Computed values

At the rMS-RPBEl level, LaIr2 in Fd-3m shows an electronic DOS in a window of about ±0.4 eV centered on the Fermi energy of 0.747 states/eV per atom. At the DFT-r2SCAN level, La incorporated on the Mo sublattice in Cr3Si-type Mo$_{3}$Sn (8.33% La) shows a unit-cell edge length a of 5.189 Å, an avg. dopant–NN distance (14 neighbors) of 3.082 Å and a change in cell volume per atom of 5.763 %. According to DFT-r2SCAN, Au$_{3}$CuIn in Pmmn, No. 59 has an E$_{f}$ of -0.09 eV/atom. At the DFT-PBEsol level, neutral antisite Nb on the Zr sublattice (site 1 of 3) in C$_{2}$N$_{4}$Nb$_{3}$Zr$_{3}$ in P4mm, No. 99 (48-atom cell, from the pure elements) shows a defect formation energy of 1.51 eV. At the DFT-HSE06 level, the (100) BeHg$_{3}$Te$_{4}$ surface in I$\bar{4}$2m, No. 121 (15.7 Å film) (remark: doubtful: the cells may differ in a second way, such as a distortion that only some of them made, so their differences needn't come from the stated change) shows an average nearest-neighbor distance ⟨d$_{NN}$⟩ of 2.669 Å, a z$_{max}$ − z$_{min}$ of the slab's atomic positions of 16.80 Å and a shortest nearest-neighbor distance of 2.435 Å. According to r2SCAN+rVV10, Cu substituting for Sn in 1T-SnSe2 in P-3m1 (1 in 9) has a unit-cell edge length a of 3.794 Å, a c-axis lattice parameter of 6.205 Å, an avg. dopant–NN distance (6 neighbors) of 2.547 Å and a change in cell volume per atom of -1.863 %. At the OFR2 level, CoPt2Al4 in R-3m shows an electronic DOS in a window of about ±0.4 eV centered on the Fermi energy of 0.242 states/eV per atom. At the DFT-r2SCAN level, the (100) S$_{4}$SnZr surface in P2$_{1}$, No. 4 (12.5 Å film) shows a surface energy per unit area of 0.44 J/m^2. At the rVV10 level, an atomically thin sheet of InS$_{3}$Sb in C2/m, No. 12 (1 layer) shows a directional harmonic mean hole mass ⟨1/m$_{h}$*⟩⁻¹ of 0.858 m₀. According to PBEsol+SOC, the (110) CoFeTiV surface in F$\bar{4}$3m, No. 216 (4.1 Å film) (remark: doubtful) has an electronic DOS in a window of about ±0.2 eV centered on the Fermi energy of 1.131 states/eV per atom, a maximum atom-resolved spin moment of 0.612 μB and a largest single-atom μ$_{orb}$ (magnitude) of 0.023 μB. At the DFT-PBEsol level, the (110) Ru$_{2}$Ti$_{3}$W surface in P4/mmm, No. 123 (4.3 Å film) shows a WF of 4.20 eV. According to r2SCAN+D4, a neutral vacant Na site in BiCsNaTl in R3m, No. 160 (32-atom cell, from the pure elements) (remark: doubtful: it includes the strain energy of another functional's geometry) has a defect formation energy of 1.22 eV. At the DFT-r2SCAN level, MoNi$_{3}$ in P6$_{3}$/mmc, No. 194 shows a calculated bandgap of 0.00 eV. At the r2SCAN+SOC level, Ta substituting for Hf in SrHfIr2Al in I-4m2 (1 in 5) shows an electronic DOS in a window of about ±0.4 eV centered on the Fermi energy of 0.514 states/eV per atom. According to DFT-HSE06, Pd incorporated on the Ca sublattice in CaGeO$_{3}$ perovskite in Pnma, No. 62 (1 in 8) has a calculated maximum bandgap in the neighbourhood of the Fermi energy of 2.859 eV, a calculated energy gap between occupied and unoccupied states of 2.859 eV, a total magnetization of the cell of 2 μB and a maximum atom-resolved spin moment of 1.396 μB. According to DFT-PBEsol, the (010) surface of AgBi2S3F in P21/m (9.8 Å film) has an ionisation energy of 4.82 eV.